[HISS] single Si vacancy in the near-interface region of Al2O3 on (001)-oriented Si, 4.6 Å into the Si from interface 2, the lower (001) face of Si against Al2O3, at a site bonded to 4 Si (remark: one site in one model; a nearby site is lower; a lower state of another sort isn't counted; not converged with the cell's size; the same calculation in HSE06 missed its lab check): transition level above valence band of Si (-1/-2) = 1.24 eV
[HSE06] Pt on Si's site near the interface of pseudomorphic Si0.75Ge0.25 on Si(001), d = 2.1 Å from interface 1 into Si0.75Ge0.25, NN: 4 Si (remark: one site in one model; one charge is only metastable): transition level above valence band of Si (+1/0) = 0.25 eV, transition level below conduction band of Si (+1/0) = 0.87 eV, transition level above valence band of Si0.75Ge0.25 (-1/-2) = 0.96 eV, transition level below conduction band of Si0.75Ge0.25 (-1/-2) = -0.05 eV, transition level above valence band of Si (-1/-2) = 1.22 eV, transition level below conduction band of Si (-1/-2) = -0.10 eV
[HSE06] N on the Si site near the interface of Si3N4 on Si(001), depth in Si = 4.3 Å, relative to interface 1 (remark: one site in one model; one charge is only metastable; this method missed its lab check): transition level above valence band of Si (+1/0) = 1.17 eV
[HISS] an N dangling bond (backed by two Si) with S in place of the N near the interface of Si2N2O on Si(001), 0.4 Å into the amorphous Si2N2O from interface 1 (remark: one site in one model; the defect moves or rebonds away from this site; the same calculation in HSE06 missed its lab check): transition level above valence band of Si (+2/0) = 0.02 eV
[HSE06] V_Si(H)_3 complex in the near-interface region of HfO2 on Si(001), 3.1 Å deep in Si, interface 1, top HfO2/Si(001) interface (remark: one site in one model; this method missed its lab check): transition level above valence band of Si (+1/0) = 0.28 eV, transition level above valence band of Si (0/-1) = 0.96 eV
[TASK] O vacancy near the interface of HfO2/SiO2 on Si(001) (model 2), a-HfO2 region, 3.7 Å from interface 3 (second interface of SiO2 with HfO2), 3-fold coordinated to Hf (remark: one site in one model; a lower structure may be missing; the same calculation in HSE06 missed its lab check): transition level above valence band of Si (+2/0) = 0.93 eV
[TASK] near-interface V_Si in the ZrO2/SiO2/Si(001) gate stack, at a depth of 7.2 Å in the Si from interface 1, between its upper (001) surface and SiO2, site bound to 4 Si (remark: one site in one model; one charge is only metastable; a nearby site is lower; a lower state of another sort isn't counted; the same calculation in HSE06 missed its lab check): transition level above valence band of Si (+2/+1) = -0.40 eV
[HISS] platinum substituting for silicon with added hydrogen close to the interface between SiO2 and Si(001), depth in Si = 3.6 Å, relative to interface 1 (remark: one site in one model; one charge is only metastable; not checked against measurements): transition level above valence band of Si (-1/-2) = 1.66 eV
[HISS] Si on Hf's site near the interface of Hf0.5Zr0.5O2/SiO2 on Si(001), 0.9 Å into the amorphous Hf0.5Zr0.5O2 from interface 2, the first interface of SiO2 with Hf0.5Zr0.5O2, at a site bonded to 6 O (remark: one site in one model; one charge is only metastable; not converged with the cell's size; the same calculation in HSE06 missed its lab check): transition level above valence band of Si (0/-1) = 2.45 eV
[HISS] V_O–OH complex near the Si4O5N2/Si(001) interface, 0.3 angstroms inside the Si4O5N2 (amorphous) from interface 1 (remark: one site in one model; a lower structure may be missing; its depth differs with its charge; the same calculation in HSE06 missed its lab check): transition level above valence band of Si (0/-1) = 1.25 eV